| Formula | Symmetry | System | Theory | Remark | Result |
|---|---|---|---|---|---|
| monoclinic HfO2 | P21/c | In on Hf's site next to interstitial Cu, charge -1, spin 1/2, about C1 symmetry, nucleus: O with 1 Cu at 1.97 Å, 2 Hf at 2.07 to 2.12 Å and 1 In at 2.20 Å, 1.97 Å from the atom with the most spin | HSE06 | this charge is never the stable one | isotropic ¹⁷O hyperfine coupling a -30.8 MHz; axial ¹⁷O hyperfine coupling b (A∥ = a + 2b) -12.9 MHz; quadrupole coupling eQVzz/h of ¹⁷O -2.28 MHz; field-gradient asymmetry η 0.30; net spin on the atom (in its Voronoi cell) 0.076 electrons; net s spin on the atom (in its PAW sphere) 0.004 electrons |
| alpha-aluminium oxide | - | substitutional C impurity at the Al site next to a substitutional Ge impurity at the Al site (C_Al–Ge_Al), charge -1, spin 1/2, about C3 symmetry, nucleus: O with 3 Al at 1.84 to 1.93 Å and 1 Ge at 1.89 Å, 1.89 Å from the atom with the most spin, mean of 3 alike | r²SCAN on HSE06 geometries | this charge is never the stable one; in a test radical the isotropic part was over 25% off the all-electron value | isotropic ¹⁷O hyperfine coupling a -83.1 MHz; axial ¹⁷O hyperfine coupling b (A∥ = a + 2b) -17.1 MHz |
| monoclinic ZrO2 | P21/c | Nb on Zr's site next to a vacancy of O, charge 0, spin 1/2, on the O site with 4 Zr at a mean 2.21 Å, about C1 symmetry, nucleus: O with 1 Nb at 2.04 Å and 2 Zr at 2.07 to 2.14 Å, 2.04 Å from the atom with the most spin | PBEsol on HSE06 geometries | - | isotropic ¹⁷O hyperfine coupling a 2.98 MHz; axial ¹⁷O hyperfine coupling b (A∥ = a + 2b) -4.27 MHz; net spin on the atom (in its Voronoi cell) 0.047 electrons |
| alpha-quartz silicon dioxide | P3221 | substitutional P impurity at the Si site next to a substitutional S impurity at the O site (P_Si–S_O), charge 0, spin 1/2, about C1 symmetry, nucleus: O with 1 P at 1.63 Å and 1 Si at 1.64 Å, 1.63 Å from the atom with the most spin | DD-PBE0 on HSE06 geometries | this charge is never the stable one | isotropic ¹⁷O hyperfine coupling a -94.7 MHz; axial ¹⁷O hyperfine coupling b (A∥ = a + 2b) -26.2 MHz; quadrupole coupling eQVzz/h of ¹⁷O -6.15 MHz; net spin on the atom (in its Voronoi cell) 0.147 electrons |
| cubic Y2O3 | Ia-3 | Hf on Y's site next to Zr on Y's site, charge +1, spin 1/2, on the Y site with 6 O at a mean 2.28 Å and the Y site with 6 O at a mean 2.28 Å, about C1 symmetry, nucleus: O with 1 Zr at 2.26 Å and 3 Y at 2.28 to 2.36 Å, 2.26 Å from the atom with the most spin | r²SCAN on HSE06 geometries | in a test radical the isotropic part was over 25% off the all-electron value | isotropic ¹⁷O hyperfine coupling a -14.3 MHz; axial ¹⁷O hyperfine coupling b (A∥ = a + 2b) -1.56 MHz |
| beta-gallia | C2/m | substitutional Rh impurity at the Ga site (Rh_Ga), charge +2, spin 1, on the Ga site with 6 O at a mean 2.00 Å, about Cs symmetry, nucleus: O with 1 Rh at 1.91 Å and 2 Ga at 1.91 to 2.05 Å, 1.91 Å from the atom with the most spin, mean of 2 alike | r²SCAN on HSE06 geometries | in a test radical the isotropic part was over 25% off the all-electron value | isotropic ¹⁷O hyperfine coupling a -16.5 MHz; axial ¹⁷O hyperfine coupling b (A∥ = a + 2b) -18.3 MHz |
| B4 zinc(II) oxide | - | substitutional Ag impurity at the Zn site next to a substitutional In impurity at the Zn site (Ag_Zn–In_Zn), charge +1, spin 1/2, about C1 symmetry, nucleus: O with 3 Zn at 1.93 to 1.99 Å and 1 Ag at 2.07 Å, 2.07 Å from the atom with the most spin | PBEsol on HSE06 geometries | - | isotropic ¹⁷O hyperfine coupling a -10.2 MHz; axial ¹⁷O hyperfine coupling b (A∥ = a + 2b) -21.2 MHz; quadrupole coupling eQVzz/h of ¹⁷O -1.59 MHz; net spin on the atom (in its Voronoi cell) 0.133 electrons |
| ordered Hf0.5Zr0.5O2 | Pc | substitutional La impurity at the Hf site next to a substitutional N impurity at the O site (La_Hf–N_O), polar orthorhombic phase, Hf and Zr in alternate (001) planes, charge +1, spin 1/2, on the O site with 2 Hf and 2 Zr at a mean 2.19 Å, about C1 symmetry, nucleus: O with 2 Hf at 2.03 to 2.21 Å and 1 Zr at 2.13 Å, 2.64 Å from the atom with the most spin | PBEsol on HSE06 geometries | this charge is never the stable one | isotropic ¹⁷O hyperfine coupling a -5.06 MHz; axial ¹⁷O hyperfine coupling b (A∥ = a + 2b) -5.94 MHz; quadrupole coupling eQVzz/h of ¹⁷O 1.41 MHz; net spin on the atom (in its Voronoi cell) 0.039 electrons |